1. Pd5AuIn2 [I4/mmm]: PBEsol E<sub>form</sub> -0.45 eV/atom
2. hexagonal TiSTe [P-6m2, hexagonal]: LDA (remark: doubtful: it includes the strain energy of another functional's geometry) E<sub>form</sub> -0.90 eV/atom
3. Sr4Zn [Pm-3m]: WC E<sub>form</sub> 0.11 eV/atom
4. orthorhombic CaZn<sub>3</sub>S<sub>4</sub> [Amm2, orthorhombic]: PBEsol E<sub>form</sub> -1.01 eV/atom
5. hexagonal Sc<sub>4</sub>InC<sub>2</sub>S [P-6m2, hexagonal]: HSE06 (remark: doubtful: it includes the strain energy of another functional's geometry) E<sub>form</sub> -1.12 eV/atom
6. YCd2PO6 [R-3]: PBEsol E<sub>form</sub> -2.05 eV/atom
7. tetragonal TiCu<sub>2</sub>Al [P4/mmm, tetragonal]: PBEsol E<sub>form</sub> -0.18 eV/atom
8. orthorhombic Ca<sub>2</sub>ThTe<sub>2</sub>S<sub>2</sub> [Cmmm, orthorhombic]: PBEsol+SOC (remark: doubtful: it includes the strain energy of another functional's geometry) E<sub>form</sub> -1.65 eV/atom
9. orthorhombic PbMg<sub>3</sub>SeTe<sub>3</sub> [Pmm2, orthorhombic]: r2SCAN+rVV10 E<sub>form</sub> -0.87 eV/atom
10. Ge3S4Se2 [P3m1]: HSE06+D3(BJ) E<sub>form</sub> -0.32 eV/atom
11. HfPt2S3Se3 [Cm]: r2SCAN+D3(BJ)-ATM+SOC (remark: doubtful: it includes the strain energy of another functional's geometry) E<sub>form</sub> -0.83 eV/atom
12. tetragonal Zr<sub>4</sub>AuZn<sub>3</sub> [P4/mmm, tetragonal]: PET-OMat-S (machine-learned potential) E<sub>form</sub> -0.34 eV/atom